Calculated properties

When the reaction Pd* + NH3(g) → Pd(NH3)* at a top Pd atom (originally bonded to 4 Cl) on α-PdCl2(110) (1.55 nm² cell) is calculated with HSE06-D3(BJ)//r²SCAN+rVV10 (remark: not checked against measurements), the ΔE_uptake of the ligand is -0.45 eV.

When cleavage fracture on a (0001) plane decorated with Pd_Co substitutional defects in Co (P6₃/mmc, #194) (Pd coverage 4.78 atoms nm⁻² or 1 per 4 primitive 1×1 cells, no net cell charge, cleavage through a 1.98 Å interlayer gap) is calculated with DFT (PBEsol), the max. atomic magnetic moment (rigid opening displacement δ = 0.25 Å) is 1.73 Bohr magnetons, the max. atomic magnetic moment (rigid opening displacement δ = 0.45 Å) is 1.76 Bohr magnetons, the max. atomic magnetic moment (rigid opening displacement δ = 0.52 Å) is 1.77 Bohr magnetons, the max. atomic magnetic moment (rigid opening displacement δ = 0.65 Å) is 1.78 Bohr magnetons, the max. atomic magnetic moment (rigid opening displacement δ = 0.9 Å) is 1.79 Bohr magnetons and the max. atomic magnetic moment (rigid opening displacement δ = 1.4 Å) is 1.79 Bohr magnetons.

We ran DFT (PBEsol) on interstitial Cu in C (Fd-3m) (charge +1) (remark: from a small supercell, whose images affect the defect strongly) and found that its Cu-C bond length (4 nearest C atoms) is 1.73 angstrom and its distance from Cu to each of its 5th through 10th closest C neighbors is 1.91 angstrom.

When a neutral Ti atom interacting with a neutral Au atom in vacuum (vs. Ecm, classical scattering on the repulsive part of V(r), lowest state found) is calculated with scalar-relativistic r²SCAN (remark: not checked against measurements), the momentum transfer cross-section σmt at a collision energy of 100 eV is 4.33 Å², the momentum transfer cross-section σmt at a collision energy of 300 eV is 2.77 Å², the momentum transfer cross-section σmt at a collision energy of 1000 eV is 1.57 Å² and the momentum transfer cross-section σmt at a collision energy of 3000 eV is 0.843 Å².

We ran HSE06 on r²SCAN geometries on Mg_Ga at the As core of the 30° Shockley partial dislocation in AsGa (F4̄3m, #216) (Burgers vector 1/6⟨112⟩, line along ⟨110⟩, glide plane (111), core structure: glide set, with its core atoms paired along the line, one defect per 16.0 Å of line) (remark: the same calculation in r2SCAN missed its lab check in Si; includes the potential of a charged line, which depends on the cell) and found that its binding energy to the dislocation (positive = attractive) at a Fermi level 0.12 eV above the VBM is 0.58 eV and its binding energy to the dislocation (positive = attractive) at a Fermi level 0.93 eV above the VBM is 0.58 eV.

When the gas-phase dissociative ionization e⁻ + InH3(NHMe2) → InH2(NHMe2) + H⁺ + 2 e⁻ is calculated with r²SCAN-D4//ωB97X-D3(BJ) (remark: not checked against measurements), the thermochemical reaction threshold ΔE(0 K) is 16.67 eV.

When the gas-phase electron-impact dissociative ionization e + C₂F₃I → CF₂CI⁺ + F + 2e (parent molecule: trifluoroiodoethylene) is calculated with PBE0-D3(BJ)//ωB97X-D3(BJ), the thermochemical reaction threshold ΔE(0 K) is 13.69 eV.

When Al on Zn's site next to a vacancy of In in InGaZnO4 (P2/m) (with its cations ordered, in its lowest form at each charge) is calculated with HSEsol (remark: the supercell may bias an open shell's anisotropy; not checked against measurements), the lowest of the three principal elastic dipole components, charge -1, Fermi level pinned to the VBM (positive = lattice dilation) is -7.6 eV, the intermediate principal double-force moment of the defect (elastic dipole, positive = expansive), charge -1, Fermi level at the top of the valence band is -3.9 eV and the P1 in the -1 charge state for EF = Ev (elastic dipole principal values ordered P1 ≥ P2 ≥ P3, positive for dilatation of the crystal) is -2.1 eV.

We ran ωB97X-D3(BJ) on gaseous MoCl3(PMe3)2⁻ (triplet, anion of: trichlorobis(trimethylphosphine)molybdenum) and found that its smallest angle between Mo–Cl and Mo–P bonds at the same Mo atom is 83 °, its widest angle at molybdenum between Mo–Cl and Mo–P bonds is 165 ° and its P–Mo–P interatomic angle is 93 °.

We ran ωB97M-V//ωB97X-D3(BJ) on gaseous SeMe(iPr) (name: isopropyl(methyl)selenium) and found that its first vertical ionization energy is 8.09 eV.

When the reaction Mo(CH2CHCH2)Cp(CO)2* + H* → MoCp(CO)2* + CH3CHCH2* on Mo(321) is calculated with r²SCAN+rVV10//rev-vdW-DF2 (remark: the same calculation in rev-vdW-DF2 missed its lab check; the saddle is only one stage's, and another may be higher; a lower path, on which other bonds change too, may exist; the barrier may be far too high, as the path may not begin at the reactant's lowest pose; DFT didn't follow the whole path), the barrier height from the separately adsorbed reactants is 2.19 eV.

We ran LAK + Boltzmann transport with a constant mean free path on S₆SnTa₃ (P6₃/mcm, #193) (structure optimized with r2SCAN) (remark: not checked against measurements) and found that its three-axis average of the transverse orbital MR at a field-mean free path product of 100 T nm is 2.6 %, its three-axis average of the transverse orbital MR at a field-mean free path product of 1000 T nm is 53 %, its ordinary (orbital) longitudinal magnetoresistance averaged over three axes at a field–mean-free-path product of 100 T nm is 0.054 % and its ordinary (orbital) longitudinal magnetoresistance averaged over three axes at a field–mean-free-path product of 1000 T nm is 0.36 %.

We ran LAK on r²SCAN geometries on an In atom (bonded to 5 O; 2.12 Å from the defect) at an O vacancy (charge +2; the missing O was bonded to 4 In; nearest metals In at 1.7 Å, In at 2.1 Å, In at 2.3 Å, In at 2.5 Å and Zn at 3.2 Å) in amorphous In-Ga-Zn oxide (In:Ga:Zn = 5:1:6) (remark: such values missed their lab check, which had only other elements; a learned potential made the glass; includes a lasting rearrangement of the glass) and found that its ¹¹⁵In C_Q is 188 MHz.

When tungsten on the indium site with added hydrogen near the interface of a-Al₂O₃ on a-In₃GaZn₂O₈ (0.3 Å into the a-In₃GaZn₂O₈ from interface 1) is calculated with DFT (r2SCAN) (remark: one site in one model; not checked against measurements), the DFT reaction energy of passivation against H₂ molecules, EF at mid-gap in amorphous In₃GaZn₂O₈ (negative values exothermic) is -0.40 eV.

We ran r²SCAN+rVV10//rev-vdW-DF2 on the reaction Ru(EtCp)(dmpd)* → Ru(cyclo[C(CHCH3)CHCHCHCH])(dmpd)* + H* on Ru(0001) precovered with 5.0 O per nm² (1.59 nm² cell, dmpd: 2,4-dimethylpentadienyl) (remark: the same calculation in rev-vdW-DF2 missed its lab check on clean surfaces' barriers; the barrier may be too high, as the path starts above the reactants' lowest state; any barrier to entering the layer is left out) and found that its transition-state energy relative to the gas-phase reactant is -1.16 eV.

We ran r²SCAN+rVV10//rev-vdW-DF2 on SiF₃N(CH₃)₂* → N(CH₃)₂* + SiF₃* on Co/Si-terminated CoSi(100) (remark: not checked against measurements; the slab's lower magnetic state isn't used) and found that its ΔE of reaction with adsorbates at infinite separation is -0.59 eV.

When the reaction Si2H6* → SiH3SiH2* + H* on Ni/Si-terminated NiSi(111) precovered with 1.9 acac per nm² (1.54 nm² cell, acac: acetylacetonate) is calculated with harmonic transition-state theory on optB88-vdW//rev-vdW-DF2 (remark: the same calculation in rev-vdW-DF2 missed its lab check on clean surfaces' barriers; getting through the layer probably has a higher barrier; no saddle, as the path falls straight to the products), the decadic logarithm of the forward rate coefficient in s⁻¹ at 200 °C is 10.0, the decadic logarithm of the forward rate coefficient in s⁻¹ at 300 °C is 10.1, the decadic logarithm of the forward rate coefficient in s⁻¹ at 400 °C is 10.2, the common logarithm of the rate constant of the back reaction in s⁻¹ per site, at 300 °C and unit coverages is 3.2 and the log10 of the probability of reaction per impinging gas molecule at 300 °C, provided the layer does not block it is -0.4.

We ran transition-state theory on r²SCAN+rVV10 on the reaction SiMe3(NMe2) → SiMe3* + NMe2* (SiMe3(NMe2) = (dimethylamino)trimethylsilane) on hydroxylated m-ZrO₂(1̄11) with 4.5 bridging OH/nm² (1.33 nm² periodic slab, gas held at 10 Pa) (remark: this method missed its lab check on sticking probabilities; includes a rearrangement of the surface; the saddle may be that of another motion; with estimated vibrations) and found that its log10 of the prefactor of the reaction from the adsorbed state in s⁻¹ at 250 °C is 12.2 and its common logarithm of the forward reaction rate coefficient (per second, from the adsorbed state) at 250 °C is -0.4.

We ran r²SCAN+rVV10 on a top Cu atom (originally bonded to 4 Cl) carrying 2 OCH3 (the surface has 2 Cl fewer) on CuCl2(001) (1.67 nm² cell) (remark: a lower magnetic state may exist; a state may be metastable) and found that its Bader partial charge on the copper atom is 1.10 e, its sum of the Bader charges of the ligands is -1.04 e, its Cu atom outward displacement is 0.30 angstrom, its length of the shortest bond between Cu and a surface atom is 2.30 angstrom and its residual coordination number of the Cu atom to the surface is 2.

We ran RPBE on r²SCAN+rVV10 geometries on a single W atom on unsupported pristine trigonal-prismatic (1H) monolayer WSe₂ at 2% equibiaxial tensile strain (remark: the same calculation in r2SCAN+rVV10 missed its lab check; a lower state that displaces an atom of the sheet isn't counted) and found that its maximum binding energy over all sites, relative to the free atom (positive = bound) is 2.92 eV.

When the reaction [C2F3O2]* + MoO2Cl2 → Cl* + [C2F3O2]MoO2Cl at a full inhibitor layer of CF3COOH (bound by CF3COOH + OH* → C2O2F3* + H2O; 3.4 per nm²), less one molecule per cell, on amorphous SiO2 with 4.1 OH per nm² (1.45 nm² cell, gas at 10 Pa) is calculated with transition-state theory on HSE06-D3(BJ)//r²SCAN+rVV10 (remark: not checked against measurements; an unconfirmed saddle; one patch of a glass that a learned potential made; the slab has a lower form; with estimated vibrations), the common logarithm of the forward reaction rate coefficient (per second, from the adsorbed state) at 400 °C is -0.3.

We ran DFT (r2SCAN) on a Zn atom (bonded to 4 O; 2.45 Å from the defect) at an O vacancy (charge 0; the missing O was bonded to 2 In and 2 Zn; nearest metals Zn at 1.6 Å, In at 1.7 Å, In at 2.4 Å, Zn at 2.4 Å and Zn at 3.7 Å) in amorphous InGaZnO_x (In/Ga/Zn molar ratio 2/1/3) (remark: not checked against measurements; a learned potential made the glass; with the core hole its sign may differ) and found that its initial-state chemical shift of the Zn 1s binding energy from its mean in the defect-free film is 0.22 eV and its initial-state ΔBE(Zn 1s) vs. the same atom without the defect is 0.28 eV.

When the loss of one H atom from adsorbed CH₃CH₂CH₂ to the Al/Sc-terminated Al₃Sc(111) surface, leaving CH₃CH₂CH* and H* is calculated with rev-vdW-DF2 (remark: this method missed its lab check), the reaction barrier measured from the adsorbed reactant is 0.92 eV.

When gaseous Al(iPr)2 (name: diisopropylaluminium) is calculated with ωB97X-D3(BJ), the zero-point vibrational energy (ZPVE) is 5.069 eV.